wurtzite ZnO co-doped with Na (16.7% of cation sites) and B (16.7% of cation sites), σ = 0, single SQS configuration, Zn32Na8B8O48 by r2SCAN meta-GGA (remark: not checked against measurements) => longitudinal sound velocity v_33^D 5.66 km/s
SiO2/Si3N4, Si atom (bonded to 3 N at 1.60 to 1.68 Å; 2.1 Å from the defect's centre; 6.6 Å into the amorphous Si3N4 from the interface) at an N vacancy (charge 0; spin moment 1 μB; 6.2 Å into the amorphous Si3N4 from the interface) in a stack by HSE06 ΔSCF (remark: atoms' shifts narrowly missed their lab check; one small model of the interface; the mean of any spin-split line; the frozen core made Si's shifts 12% too large in test molecules) => silicon 2p binding energy minus its average over the interior of the amorphous Si3N4 lacking the defect -0.11 eV
Ti(OiPr)4 adsorbed on Ge(100)-(2×1), with one OH and one H on each dimer, and every OH on the same side of the row, adsorbed as the whole molecule, 0.39 per square nanometre by r2SCAN+rVV10 (remark: not checked against measurements; at best metastable, as a reacted form is lower in r2SCAN+rVV10) => E_ads (negative for stable adsorption) -1.18 eV
the reaction CH3OH* → CH3O* + H* on Rh(111) precovered with 1.3 hfac per nm², 1.57 nm² cell, hfac: hexafluoroacetylacetonate by optB88-vdW//rev-vdW-DF2 (remark: the same calculation in rev-vdW-DF2 missed its lab check on clean surfaces' barriers; the barrier may be too high, as the path starts above the reactants' lowest state) => forward activation barrier from the adsorbed reactant 1.33 eV, E_a,rev (from separately adsorbed products) 1.13 eV
Si(111), with one Cl on each top Si atom, etch step (*Si)3SiCl + H2O(g) → (*Si)2SiCl(OH) + *SiH (H2O breaking the Si-Si back bond), 1.15 nm² cell by r2SCAN+rVV10 (remark: not checked against measurements) => pre-reaction adsorption energy (negative = favorable) -0.14 eV, product energy relative to the separated reactants 0.40 eV
TaBr5 + Al(N(CH3)2)3 → Ta(N(CH3)2)Br4 + Al(N(CH3)2)2Br (ligand exchange, gas phase) by ωB97X-D3(BJ) => molar entropy of the transition structure for elementary step 2 of 2 on the singlet PES relative to the separated reactants (298 K, 1 bar) -221.5 J/(mol K), zero-point correction to the barrier measured from the separated reactants for step 2 of 2 on the singlet pathway 10.0 kJ/mol
rock-salt CaO with 4 Mg for Ca in 16 formula units, one quasi-random cell, stress-free, space group Cm, pseudocubic axes a ≤ b ≤ c by PBEsol on r2SCAN+rVV10 geometries (remark: this method missed its lab check) => a-axis high-frequency permittivity ε_∞ 3.77, b-axis optical permittivity 3.77, optical dielectric constant along the c axis 3.78
aqueous reaction of H2O2 with GeH2(GeH3)-GeH3 (a model cluster for germanium) that oxidizes the Ge–Ge bond, oxidation by a one-step mechanism, 1 mol dm⁻³ etchant, 2 explicit water molecules added by LC-ωPBE-D3(BJ)/SMD//B3LYP-D4 (remark: this method missed its lab check; the change with temperature is unreliable; ωB97M-V's barriers for Ge and SiGe are far above those from measured etch rates) => log10 of the per-bond transition state theory rate in s⁻¹ at 80 °C in 1 M etchant -16.5